Ti3TaIn2 [P-3m1], (11-20) surface, 9.3 Å film
functional: HISS
DOS near EF (about ±0.2 eV): 0.627 states/eV per atom

cubic Nb3Ti [Fm-3m, cubic]
functional: r2SCAN
lattice constant a: 6.572 Å

Ru3PtGa4 [R-3m], Cd substituting for Ga (14-fold site), 1 in 16
functional: r²SCAN+SOC
DOS near EF (about ±0.4 eV): 0.394 states/eV per atom

cubic InPd3 [Pm-3m, cubic]
functional: BEEF-vdW
DOS near EF (about ±0.4 eV): 0.798 states/eV per atom

(001) monoclinic Pd2Pt8Rh surface [C2/m, monoclinic], 5.9 Å thick film
functional: r2SCAN
DOS near EF (about ±0.2 eV): 1.510 states/eV per atom

La2PTe [R-3m]
functional: HSE06
DOS near EF (about ±0.4 eV): 0.345 states/eV per atom

tetragonal Ga2N4SnZn [I-4, tetragonal], neutral Sn-on-Zn antisite (Sn_Zn), 40-site supercell
functional: r2SCAN
average outward movement of the atoms coordinating the defect site: 0.095 Å
largest atomic shift in the host crystal: 0.096 Å

LaOAt, neutral At vacancy in a sheet, 24-atom cell
functional: HSE06
calculated widest band gap in the vicinity of the Fermi level: 2.442 eV
calculated energy gap between occupied and unoccupied states: 0.667 eV
net spin magnetization integrated over the cell: 1 μ_B
maximum site-projected spin moment: 0.041 μ_B

hexagonal Cu2TeY2 [P-6m2, hexagonal]
functional: LDA
DOS near EF (about ±0.4 eV): 0.641 states/eV per atom

tetragonal scheelite bismuth vanadate [I41/a, tetragonal], Nb-on-vanadium substitution (Nb_V), on 1 of 4 sublattice sites
functional: HSE06
calculated widest band gap in the vicinity of the Fermi level: 3.307 eV
calculated energy gap between occupied and unoccupied states: 3.307 eV

(100) tetragonal B2CNiRhY surface [I-4m2, tetragonal], 7.2 Å thick film
functional: PBEsol
work function: 4.28 eV

(0001) rhombohedral Co3Fe4 surface [R-3m, rhombohedral], 5.7 Å thick film
functional: PBEsol
magnetic moment: 2.34 Bohr magnetons per atom